First-principles data

crystal; symmetry; case; functional; result
orthorhombic SbGa2Al4P7; No. 44; -; DFT (r2SCAN); formation energy -0.4 eV/atom
tetragonal Zr6WPd intermetallic; No. 139; cell parameters taken from Nb6WPd; DFT-PBEsol; "density of states within about 0.2 eV of the Fermi level 1.173 states/eV per atom; shear modulus (Hill average) 34.41 GPa; Young's modulus (Hill average) 97.74 GPa; elastic constant C11 281.3 GPa; elastic constant C12 162.5 GPa; elastic constant C13 178.8 GPa"